Calculated properties

orthorhombic CeO$_{3}$V [#62]
functional: PBE
energy of formation: -2.87 eV/atom

trigonal Co$_{3}$NPt [#156]
functional: r2SCAN
energy of formation: 0.14 eV/atom

orthorhombic Al$_{2}$GdPd [#63]
functional: PBE
energy of formation: -0.77 eV/atom

tetragonal Co$_{2}$GaSbV$_{2}$ [#122]
functional: r²SCAN+rVV10
energy of formation: -0.23 eV/atom

AmAsS [P4/nmm]
functional: r2SCAN
energy of formation: -1.47 eV/atom

hexagonal Cu$_{4}$NaTe$_{4}$ [#187]
functional: r2SCAN
energy of formation: -0.24 eV/atom

hexagonal BaPPt [#187]
functional: r2SCAN
energy of formation: -1.19 eV/atom

monoclinic O$_{3}$Rb$_{3}$Y [#12]
functional: r²SCAN+rVV10
energy of formation: -2.12 eV/atom

tetragonal K$_{2}$MnSe$_{4}$Ti [#121]
functional: r2SCAN
energy of formation: -1.30 eV/atom

tetragonal La$_{2}$NaSb$_{4}$ [#115]
functional: PBE
energy of formation: -0.73 eV/atom

triclinic Cl$_{5}$CoFZr [#1]
functional: r²SCAN+U
energy of formation: -1.96 eV/atom

trigonal O$_{3}$PV [#163]
functional: r²SCAN+U
energy of formation: -2.32 eV/atom

orthorhombic AgCr$_{2}$ITe$_{3}$ [#46]
functional: r2SCAN
energy of formation: -0.41 eV/atom

rhombohedral IKO$_{3}$Sb$_{2}$ [#160]
functional: r²SCAN+rVV10
energy of formation: -1.48 eV/atom

SiH3(OH) [Cc]
functional: r²SCAN+D4
energy of formation: -0.59 eV/atom

tetragonal O$_{4}$ScU [#141]
functional: r2SCAN
energy of formation: -3.64 eV/atom

cubic BaNa$_{2}$Sn [#225]
functional: r2SCAN
energy of formation: -0.40 eV/atom

rhombohedral Ba$_{2}$Cl$_{2}$LiN [#160]
functional: r2SCAN
energy of formation: -1.71 eV/atom

tetragonal CeCo₂Ge₂ (cerium cobalt germanide) [I4/mmm, No. 139]
functional: r2SCAN
energy of formation: -0.54 eV/atom

tetragonal HgNi$_{2}$O$_{4}$ [#88]
functional: r²SCAN+U
energy of formation: -0.79 eV/atom

orthorhombic BSiW [#62]
functional: r2SCAN
energy of formation: -0.04 eV/atom

triclinic CrF$_{6}$Pd [#2]
functional: r²SCAN+U
energy of formation: -2.23 eV/atom

VWNi2B2 [P21/m]
functional: PBE
energy of formation: -0.46 eV/atom

monoclinic BiLuO$_{4}$ [#13]
functional: PBE
energy of formation: -1.95 eV/atom